Relaxed structures from a DFT study of Cp adsorbed on Ir(211) precovered with 5.5 O per nm²

They can include metastable forms and reference structures, such as a clean host or a free molecule. Learned potentials proposed many of the starting structures, and made any amorphous part.

A slab (C5H5Ir72O6), relaxed in rev-vdW-DF2 with the first 36 atoms held:
88
Lattice="10.5678 0 0 -2.1136 10.3543 0 0 0 25" pbc="T T F"
Ir 9.511 0.863 6
Ir 7.397 2.589 6
Ir 5.284 4.314 6
Ir 3.17 6.04 6
Ir 1.057 7.766 6
Ir -1.057 9.492 6
Ir 3.523 0 6.788
Ir 1.409 1.726 6.788
Ir -0.705 3.451 6.788
Ir 7.75 5.177 6.788
Ir 5.636 6.903 6.788
Ir 3.523 8.629 6.788
Ir 5.988 0.863 7.575
Ir 3.875 2.589 7.575
Ir 1.761 4.314 7.575
Ir -0.352 6.04 7.575
Ir 8.102 7.766 7.575
Ir 5.988 9.492 7.575
Ir 0 0 8.363
Ir 8.454 1.726 8.363
Ir 6.341 3.451 8.363
Ir 4.227 5.177 8.363
Ir 2.114 6.903 8.363
Ir 0 8.629 8.363
Ir 2.466 0.863 9.151
Ir 0.352 2.589 9.151
Ir 8.806 4.314 9.151
Ir 6.693 6.04 9.151
Ir 4.579 7.766 9.151
Ir 2.466 9.492 9.151
Ir 7.045 0 9.938
Ir 4.932 1.726 9.938
Ir 2.818 3.451 9.938
Ir 0.705 5.177 9.938
Ir -1.409 6.903 9.938
Ir 7.045 8.629 9.938
Ir 9.479 0.844 10.728
Ir 7.393 2.558 10.716
Ir 5.266 4.292 10.69
Ir 3.16 6.031 10.711
Ir 1.042 7.746 10.699
Ir -1.076 9.48 10.696
Ir -0.702 3.451 11.433
Ir 1.389 1.726 11.467
Ir 7.739 5.155 11.475
Ir 5.605 6.895 11.499
Ir 3.523 8.6 11.495
Ir 1.402 10.337 11.464
Ir 6.013 0.871 12.313
Ir 3.885 2.591 12.285
Ir 1.765 4.316 12.299
Ir -0.359 6.044 12.288
Ir 8.11 7.793 12.298
Ir 5.988 9.499 12.344
Ir 6.332 3.47 13.062
Ir 4.234 5.161 13.07
Ir 2.095 6.908 13.069
Ir 0.016 8.66 13.075
Ir -2.093 10.348 13.079
Ir 8.455 1.693 13.18
Ir 2.412 9.509 13.75
Ir 2.46 0.871 13.758
Ir 0.37 2.562 13.805
Ir 8.789 4.323 13.813
Ir 6.726 5.988 13.755
Ir 4.558 7.686 13.935
Ir 4.876 1.807 14.62
Ir -1.326 6.894 14.626
Ir 7.023 8.611 14.641
Ir 2.834 3.457 14.659
Ir 0.734 5.263 14.656
Ir 4.911 10.247 14.716
O 9.195 2.638 14.884
O 8.625 8.347 15.739
O 6.369 1.405 15.771
O 4.061 2.849 16.039
O 2.021 4.636 15.958
C 3.769 7.742 16.016
O -0.16 6.282 16.052
C 5.046 7.101 16.067
H 2.816 7.22 16.099
H 5.178 6.023 16.177
C 3.958 9.147 16.431
C 6.072 8.091 16.488
C 5.344 9.351 16.734
H 3.146 9.77 16.802
H 6.874 7.785 17.164
H 5.733 10.161 17.35

A slab (C5H5Ir72O6), relaxed in rev-vdW-DF2 with the first 36 atoms held:
88
Lattice="10.5678 0 0 -2.1136 10.3543 0 0 0 25" pbc="T T F"
Ir 9.511 0.863 6
Ir 7.397 2.589 6
Ir 5.284 4.314 6
Ir 3.17 6.04 6
Ir 1.057 7.766 6
Ir -1.057 9.492 6
Ir 3.523 0 6.788
Ir 1.409 1.726 6.788
Ir -0.705 3.451 6.788
Ir 7.75 5.177 6.788
Ir 5.636 6.903 6.788
Ir 3.523 8.629 6.788
Ir 5.988 0.863 7.575
Ir 3.875 2.589 7.575
Ir 1.761 4.314 7.575
Ir -0.352 6.04 7.575
Ir 8.102 7.766 7.575
Ir 5.988 9.492 7.575
Ir 0 0 8.363
Ir 8.454 1.726 8.363
Ir 6.341 3.451 8.363
Ir 4.227 5.177 8.363
Ir 2.114 6.903 8.363
Ir 0 8.629 8.363
Ir 2.466 0.863 9.151
Ir 0.352 2.589 9.151
Ir 8.806 4.314 9.151
Ir 6.693 6.04 9.151
Ir 4.579 7.766 9.151
Ir 2.466 9.492 9.151
Ir 7.045 0 9.938
Ir 4.932 1.726 9.938
Ir 2.818 3.451 9.938
Ir 0.705 5.177 9.938
Ir -1.409 6.903 9.938
Ir 7.045 8.629 9.938
Ir 9.502 0.85 10.708
Ir 7.401 2.594 10.687
Ir 5.261 4.308 10.729
Ir 1.04 7.75 10.71
Ir -1.052 9.464 10.724
Ir 3.148 6.025 10.751
Ir 5.645 6.911 11.423
Ir 3.51 0.011 11.473
Ir 1.391 1.705 11.461
Ir 9.842 3.421 11.521
Ir 7.73 5.148 11.512
Ir 3.521 8.624 11.457
Ir 5.983 0.862 12.287
Ir 3.881 2.595 12.283
Ir 1.768 4.338 12.295
Ir -0.363 6.037 12.29
Ir 8.123 7.757 12.288
Ir 5.98 9.491 12.277
Ir 8.445 1.701 13.08
Ir 6.344 3.422 13.068
Ir 8.454 10.317 13.068
Ir 4.183 5.171 13.204
Ir 2.094 6.895 13.191
Ir -0.019 8.656 13.203
Ir 2.44 0.839 13.839
Ir 0.348 2.528 13.802
Ir 6.645 6.061 13.785
Ir 4.572 7.761 13.791
Ir 2.486 9.529 13.776
Ir 8.756 4.255 13.9
Ir 5.027 1.695 14.646
Ir 2.74 3.437 14.591
Ir 0.628 5.067 14.568
Ir 9.04 6.825 14.562
Ir 7.061 8.651 14.575
Ir 7.026 0.01 14.668
O 1.337 8.122 14.673
O 4.937 6.054 14.921
O 1.526 1.853 15.357
O 4.167 3.011 15.806
O 6.285 9.655 15.953
O 6.167 1.032 16.076
C 8.852 4.395 16.102
C -0.249 4.328 16.399
C 8.486 5.819 16.392
H 8.199 3.596 16.473
H 0.23 3.407 16.733
C 0.248 5.648 16.678
H 7.487 6.097 16.733
C -0.891 6.577 16.677
H 1.195 5.872 17.169
H -0.866 7.547 17.172

A slab (C5H5Ir72O6), relaxed in rev-vdW-DF2 with the first 36 atoms held:
88
Lattice="10.5678 0 0 -2.1136 10.3543 0 0 0 25" pbc="T T F"
Ir 9.511 0.863 6
Ir 7.397 2.589 6
Ir 5.284 4.314 6
Ir 3.17 6.04 6
Ir 1.057 7.766 6
Ir -1.057 9.492 6
Ir 3.523 0 6.788
Ir 1.409 1.726 6.788
Ir -0.705 3.451 6.788
Ir 7.75 5.177 6.788
Ir 5.636 6.903 6.788
Ir 3.523 8.629 6.788
Ir 5.988 0.863 7.575
Ir 3.875 2.589 7.575
Ir 1.761 4.314 7.575
Ir -0.352 6.04 7.575
Ir 8.102 7.766 7.575
Ir 5.988 9.492 7.575
Ir 0 0 8.363
Ir 8.454 1.726 8.363
Ir 6.341 3.451 8.363
Ir 4.227 5.177 8.363
Ir 2.114 6.903 8.363
Ir 0 8.629 8.363
Ir 2.466 0.863 9.151
Ir 0.352 2.589 9.151
Ir 8.806 4.314 9.151
Ir 6.693 6.04 9.151
Ir 4.579 7.766 9.151
Ir 2.466 9.492 9.151
Ir 7.045 0 9.938
Ir 4.932 1.726 9.938
Ir 2.818 3.451 9.938
Ir 0.705 5.177 9.938
Ir -1.409 6.903 9.938
Ir 7.045 8.629 9.938
Ir 9.51 0.854 10.702
Ir 7.392 2.577 10.702
Ir 5.264 4.31 10.71
Ir 3.165 6.005 10.721
Ir 1.041 7.748 10.715
Ir -1.067 9.468 10.721
Ir 5.641 6.904 11.432
Ir 1.414 10.348 11.428
Ir 1.388 1.702 11.515
Ir 9.862 3.429 11.499
Ir 7.736 5.156 11.481
Ir 3.525 8.612 11.478
Ir 6.004 0.861 12.272
Ir 3.89 2.606 12.284
Ir 1.76 4.326 12.317
Ir -0.324 6.046 12.333
Ir 8.111 7.749 12.285
Ir 5.981 9.493 12.294
Ir 8.462 1.736 13.103
Ir 6.349 3.447 13.085
Ir 2.131 6.893 13.077
Ir 0.001 8.615 13.149
Ir 8.421 10.344 13.075
Ir 4.206 5.17 13.196
Ir 2.541 0.821 13.768
Ir 8.767 4.309 13.77
Ir 6.687 6.006 13.804
Ir 4.559 7.757 13.812
Ir 2.51 9.444 13.811
Ir 0.326 2.561 13.891
Ir 4.965 1.743 14.574
Ir 2.801 3.311 14.563
Ir 9.028 6.952 14.621
Ir 0.73 5.088 14.675
Ir 7.089 8.727 14.683
Ir 4.979 10.347 14.659
O 4.968 6.078 14.915
O 0.761 9.482 14.886
O -0.038 6.544 15.738
O 6.102 1.191 15.95
O 6.208 9.819 16.035
C 0.48 2.497 16.08
O 8.245 7.988 16.057
C 1.944 2.335 16.341
H -0.207 1.712 16.417
C 0.203 3.912 16.45
H 2.387 1.365 16.57
C 2.522 3.595 16.721
H -0.778 4.252 16.786
C 1.437 4.576 16.768
H 3.473 3.731 17.235
H 1.512 5.538 17.273

A slab (C5H5Ir72O6), relaxed in rev-vdW-DF2 with the first 36 atoms held:
88
Lattice="10.5678 0 0 -2.1136 10.3543 0 0 0 25" pbc="T T F"
Ir 9.511 0.863 6
Ir 7.397 2.589 6
Ir 5.284 4.314 6
Ir 3.17 6.04 6
Ir 1.057 7.766 6
Ir -1.057 9.492 6
Ir 3.523 0 6.788
Ir 1.409 1.726 6.788
Ir -0.705 3.451 6.788
Ir 7.75 5.177 6.788
Ir 5.636 6.903 6.788
Ir 3.523 8.629 6.788
Ir 5.988 0.863 7.575
Ir 3.875 2.589 7.575
Ir 1.761 4.314 7.575
Ir -0.352 6.04 7.575
Ir 8.102 7.766 7.575
Ir 5.988 9.492 7.575
Ir 0 0 8.363
Ir 8.454 1.726 8.363
Ir 6.341 3.451 8.363
Ir 4.227 5.177 8.363
Ir 2.114 6.903 8.363
Ir 0 8.629 8.363
Ir 2.466 0.863 9.151
Ir 0.352 2.589 9.151
Ir 8.806 4.314 9.151
Ir 6.693 6.04 9.151
Ir 4.579 7.766 9.151
Ir 2.466 9.492 9.151
Ir 7.045 0 9.938
Ir 4.932 1.726 9.938
Ir 2.818 3.451 9.938
Ir 0.705 5.177 9.938
Ir -1.409 6.903 9.938
Ir 7.045 8.629 9.938
Ir 9.485 0.847 10.725
Ir 7.388 2.566 10.729
Ir 5.273 4.294 10.696
Ir 3.164 6.035 10.713
Ir 1.049 7.748 10.698
Ir -1.076 9.48 10.697
Ir -0.704 3.448 11.432
Ir 1.401 1.711 11.489
Ir 7.745 5.17 11.463
Ir 5.604 6.898 11.491
Ir 3.518 8.607 11.529
Ir 1.402 10.335 11.464
Ir 6.012 0.854 12.281
Ir 3.888 2.603 12.266
Ir 1.756 4.33 12.276
Ir -0.368 6.037 12.285
Ir 8.101 7.783 12.297
Ir 5.994 9.499 12.348
Ir -0.02 8.632 13.037
Ir 6.315 3.47 13.111
Ir 4.246 5.161 13.081
Ir 2.098 6.906 13.076
Ir -2.094 10.341 13.068
Ir 8.447 1.697 13.177
Ir 2.473 0.933 13.836
Ir 0.349 2.549 13.805
Ir 8.787 4.311 13.804
Ir 6.713 5.98 13.752
Ir 2.378 9.478 13.801
Ir 4.543 7.708 13.94
Ir 4.864 1.858 14.588
Ir 2.83 3.47 14.584
Ir -1.314 6.888 14.637
Ir 7.034 8.601 14.637
Ir 0.739 5.272 14.655
Ir 4.933 10.249 14.726
O 9.173 2.632 14.888
O 3.604 0.172 15.335
O 6.311 1.432 15.732
O 8.636 8.341 15.74
O 2.113 4.56 15.932
C 3.797 7.75 16.027
O -0.168 6.239 16.071
C 5.075 7.112 16.079
H 2.842 7.23 16.116
H 5.214 6.034 16.179
C 6.097 8.101 16.5
C 3.986 9.155 16.454
C 5.366 9.356 16.758
H 3.166 9.777 16.811
H 6.909 7.795 17.165
H 5.761 10.166 17.369

A slab (C5H5Ir72O6), relaxed in rev-vdW-DF2 with the first 36 atoms held:
88
Lattice="10.5678 0 0 -2.1136 10.3543 0 0 0 25" pbc="T T F"
Ir 9.511 0.863 6
Ir 7.397 2.589 6
Ir 5.284 4.314 6
Ir 3.17 6.04 6
Ir 1.057 7.766 6
Ir -1.057 9.492 6
Ir 3.523 0 6.788
Ir 1.409 1.726 6.788
Ir -0.705 3.451 6.788
Ir 7.75 5.177 6.788
Ir 5.636 6.903 6.788
Ir 3.523 8.629 6.788
Ir 5.988 0.863 7.575
Ir 3.875 2.589 7.575
Ir 1.761 4.314 7.575
Ir -0.352 6.04 7.575
Ir 8.102 7.766 7.575
Ir 5.988 9.492 7.575
Ir 0 0 8.363
Ir 8.454 1.726 8.363
Ir 6.341 3.451 8.363
Ir 4.227 5.177 8.363
Ir 2.114 6.903 8.363
Ir 0 8.629 8.363
Ir 2.466 0.863 9.151
Ir 0.352 2.589 9.151
Ir 8.806 4.314 9.151
Ir 6.693 6.04 9.151
Ir 4.579 7.766 9.151
Ir 2.466 9.492 9.151
Ir 7.045 0 9.938
Ir 4.932 1.726 9.938
Ir 2.818 3.451 9.938
Ir 0.705 5.177 9.938
Ir -1.409 6.903 9.938
Ir 7.045 8.629 9.938
Ir 9.497 0.851 10.7
Ir 7.387 2.568 10.703
Ir 5.275 4.302 10.7
Ir 3.15 6.027 10.711
Ir 1.042 7.758 10.737
Ir -1.065 9.465 10.718
Ir 3.535 0.005 11.442
Ir 3.517 8.624 11.45
Ir 1.397 1.714 11.467
Ir 9.84 3.457 11.481
Ir 7.737 5.152 11.471
Ir 5.63 6.872 11.506
Ir 6.004 0.843 12.332
Ir 3.86 2.587 12.269
Ir 1.762 4.326 12.292
Ir -0.332 6.049 12.294
Ir 8.115 7.773 12.295
Ir 5.995 9.498 12.282
Ir 10.543 0.03 13.085
Ir 8.476 1.758 13.087
Ir 6.332 3.424 13.066
Ir 4.248 5.136 13.083
Ir 2.096 6.868 13.154
Ir -0.063 8.616 13.193
Ir 2.42 0.871 13.78
Ir 0.33 2.57 13.756
Ir 8.773 4.243 13.844
Ir 6.663 6.036 13.846
Ir 4.59 7.75 13.782
Ir 2.491 9.556 13.937
Ir 7.067 0.044 14.646
Ir 4.909 1.761 14.567
Ir 9.065 6.902 14.601
Ir 7.028 8.638 14.569
Ir 2.82 3.477 14.681
Ir 0.754 5.075 14.653
O 2.865 7.723 14.856
O 0.639 9.538 14.888
O 7.846 5.302 15.337
O -0.108 6.409 15.803
O 4.201 2.767 15.978
O 1.884 4.403 16.089
H 9.043 1.646 16.216
C 8.604 0.653 16.295
C 7.288 9.76 16.379
C 6.341 8.685 16.612
C 4.997 9.322 16.673
H 8.333 9.767 16.694
C 7.265 0.391 16.752
H 4.086 8.781 16.929
H 6.559 7.754 17.137
H 6.557 1.116 17.151
